Calculated properties

With RPBE-D3//r2SCAN+rVV10, we obtain for Mo(CO)6 adsorbed on aminated monoclinic HfO2(001), with 3.8 bridging NH2 and 3.8 bridging OH per nm² (coverage 0.95 per nm², intact) (remark: not checked against measurements; the surface is metastable, as it has a lower form) an E_ads (negative for stable adsorption) of -0.54 eV.
With optB88-vdW//rev-vdW-DF2, we obtain for the RuH2(PF3)4 adsorbate on the aluminum-terminated (100) face of RuAl already covered by 14.9 additional aluminum atoms per square nanometer (1.61 nm² surface supercell) (remark: the same calculation in rev-vdW-DF2 missed its lab check on clean surfaces; the layer is metastable) an adsorption energy (negative values indicate binding) of -0.84 eV.
Calculations on Rh(CH2CHCH2)(CO)2_ad on the RhAl(110) facet terminated by both Al and Rh and already bearing CH2CHCH2 at a surface density of 2.0 nm⁻² (1.01 nm² surface supercell) with RPBE//rev-vdW-DF2 (remark: the same calculation in rev-vdW-DF2 missed its lab check on clean surfaces) yield an adsorption energy (negative values indicate binding) of -0.71 eV and an adsorption energy difference from the bare surface (positive if weaker) of 0.76 eV.
With rev-vdW-DF2//r2SCAN+rVV10, we obtain for O2 on an initially clean (100) surface of NiO (adsorbed without dissociation, 0.73/nm²) (remark: not checked against measurements; no Hubbard U) an E_ads (negative for stable adsorption) of -0.69 eV.
With optB88-vdW//rev-vdW-DF2, we obtain for cyclo-C(CH2)CHCHCHCH_ads at the Hf/N-terminated HfN(100) surface (remark: the same calculation in rev-vdW-DF2 missed its lab check) an adsorption energy (negative values indicate binding) of -3.44 eV and an E_form using CH4 gas and H2 gas as references of 4.33 eV.
With RPBE-D3//r2SCAN+rVV10, we obtain for C2H4 on fluorinated anatase TiO2(101) (5.2 terminal and 5.2 bridging F per nm²) (adsorbed without dissociation, 0.86/nm²) (remark: not checked against measurements) an E_ads (negative for stable adsorption) of -0.23 eV.
With r2SCAN+rVV10//rev-vdW-DF2, we obtain for Co(CH2CHCH2)(CO)3 adsorbed on Co-precovered (6.1 nm⁻²) Si-terminated CoSi2(111) (1.49 nm² surface supercell) (remark: the same calculation in rev-vdW-DF2 missed its lab check on clean surfaces; a bond is so stretched that an adsorbate may be little more than its pieces; may include the slab's own magnetism) an adsorption energy (negative values indicate binding) of -2.99 eV.
Calculations on Ir(EtCp)(chd) adsorbed on Ir(111) precovered with 5.6 NH per nm² (1.61 nm² cell, chd: 1,3-cyclohexadiene) with RPBE//rev-vdW-DF2 (remark: the same calculation in rev-vdW-DF2 missed its lab check on clean surfaces; the layer rearranges into a lower form than its reference; the search may have missed a lower arrangement of the layer) yield an adsorption energy (negative values indicate binding) of 0.50 eV.
With r2SCAN+rVV10, we obtain for WF6 on an initially clean (100) surface of TiC (adsorbed without dissociation, 0.82/nm²) (remark: this method missed its lab check; at best metastable, as a reacted form is lower in r2SCAN+rVV10) an E_ads (negative for stable adsorption) of -2.33 eV.
With optB88-vdW//rev-vdW-DF2, we obtain for Al(CH3)2Cl on Al/Sc-terminated Al3Sc(111) with 10.3 preadsorbed Sc atoms per nm² (1.16 nm² surface supercell) (remark: the same calculation in rev-vdW-DF2 missed its lab check on clean surfaces; the surface itself rearranges; the program warned about an electronic state; an adsorbed state may be short-lived; it may split as it lands) an adsorption energy (negative values indicate binding) of -3.05 eV.
Calculations on SiHCl3 on bare wurtzite-structured ZnO(10-10) (adsorbed without dissociation, 0.75/nm²) with HSE06-D3//r2SCAN+rVV10 (remark: not checked against measurements; at best metastable, as a reacted form is lower in r2SCAN+rVV10) yield an E_ads (negative for stable adsorption) of -2.19 eV.
Calculations on Mo((CH3)3CN)2Cl2 adsorbed on Mo(110) precovered with 11.4 Si per nm² (1.75 nm² surface supercell) with r2SCAN+rVV10//rev-vdW-DF2 (remark: the same calculation in rev-vdW-DF2 missed its lab check on clean surfaces; the surface itself rearranges; an adsorbed state may be short-lived) yield an adsorption energy (negative values indicate binding) of -3.04 eV.
Calculations on CH4_ad on the CoAl(110) facet terminated by both Al and Co and already bearing AlCl at a surface density of 4.4 nm⁻² (0.91 nm² surface supercell) with optB88-vdW//rev-vdW-DF2 (remark: the same calculation in rev-vdW-DF2 missed its lab check on clean surfaces; the program warned about an electronic state) yield an adsorption energy (negative values indicate binding) of -0.28 eV and an adsorption energy difference from the bare surface (positive if weaker) of -0.13 eV.
Calculations on Al(CH3)3 adsorbed on Al/Cu-terminated η2-CuAl (001) (b < c < a axis convention) with optB88-vdW//rev-vdW-DF2 (remark: the same calculation in rev-vdW-DF2 missed its lab check) yield an adsorption energy (negative values indicate binding) of -1.26 eV and a reaction energy of formation from solid aluminum, gaseous CH4 and gaseous H2 of 0.56 eV.
With RPBE-D3//r2SCAN+rVV10, we obtain for Hf(NMe2)4 adsorbed on GaN(0001), with H on three in four of the top Ga atoms (adsorbed without dissociation, 0.95/nm²) (remark: not checked against measurements; the slab has an unscreened polarization field; a bond of the surface opens) an E_ads (negative for stable adsorption) of -2.36 eV.
Calculations on SiH3N(CH3)2_ad on the NiSi(111) facet terminated by both Ni and Si and already bearing CO at a surface density of 8.6 nm⁻² (1.16 nm² surface supercell) with rev-vdW-DF2 (remark: this method missed its lab check on clean surfaces; the surface itself rearranges) yield an adsorption energy (negative values indicate binding) of -0.47 eV.